[DFT (r2SCAN)] NbPt6Ni2 (space group C2/m), (100) surface, 11.0 Å film: mean distance to the nearest neighbour = 2.606 Å, distance between the film's outermost nuclei = 9.897 Å, shortest distance between two atoms = 2.522 Å
[hybrid DFT (HSE06)] Ra₂AuInO₄ (space group P4/mmm, no. 123): computed widest gap near the Fermi level = 2.612 eV, computed gap between filled and empty levels = 2.612 eV
[DFT (LDA)] Ti₄CrAlN₂ (space group P6̄m2, no. 187): density of states within about 0.2 eV of the Fermi level = 0.691 states/eV per atom, spin polarisation near the Fermi level = 2.54 %, largest spin moment on one atom = 2.360 μB
[DFT-PBEsol] Bi₄SnSiO₁₀ (space group Cm, no. 8): volume = 14.7 Å³/atom
[PET-OMat-S+D3(BJ) (machine-learned potential)] VTe2H (space group R3m), sheet, 2 layers: cleavage energy = 0.63 J/m2
[DFT (r2SCAN)] Cd₅STe₄ (space group Cm, no. 8), Se_Te (site 2 of 4), 1 out of 12: lattice constant a = 7.834 Å, lattice constant b = 4.523 Å, lattice constant c = 18.66 Å, mean distance from the doped site to its 4 nearest neighbours = 2.671 Å, change in volume per atom = -1.320 %
[r2SCAN+rVV10] (112̄0) CoCu₂Al₄ surface (space group R3̄m, no. 166), t_film = 4.1 Å: spin polarisation near the Fermi level = 2.95 %, largest spin moment on one atom = 1.792 μB
[AM05] VPt3 (space group P63/mmc), (0001) surface, 6.7 Å film (remark: doubtful): work function = 5.34 eV
[hybrid DFT (HSE06)] Ge₂Si₂C (space group Cm, no. 8), neutral Va_Ge (next to 1 C), 50-atom supercell, referenced to the pure elements (remark: doubtful: it includes the strain energy of another functional's geometry): defect formation energy = 2.73 eV
[r2SCAN+D4] CdInGaO₄ (space group Cm, no. 8), Ag_Cd, 1 out of 4: net spin moment of the cell = 1 μB, largest spin moment on one atom = 0.462 μB
[rVV10] SnGeSe₃ (space group P2₁/c, no. 14): hole mass (harmonic mean over directions) = 0.910 m_e
[optB88-vdW] Cs₂PbO₂ (space group P1̄, no. 2) (remark: doubtful: it includes the strain energy of another functional's geometry): energy of formation = -1.53 eV/atom
[DFT (LDA)] Ba2P7I (space group P21/m), neutral Ba vacancy (next to 1 I and 10 P), 40-atom cell, from the pure elements (remark: doubtful: it includes the strain energy of another functional's geometry): defect formation energy = 6.13 eV
[hybrid DFT (HSE06)] Cd₂Hg₃Te₅ (space group Imm2, no. 44): volume = 35.4 Å³/atom
[TM] (110) YAuAgIn surface (space group F4̄3m, no. 216), t_film = 7.3 Å: computed band gap = 0.00 eV
[rVV10] TeSe2 (space group R-3m), sheet, 5 layers: cleavage energy = 0.43 J/m2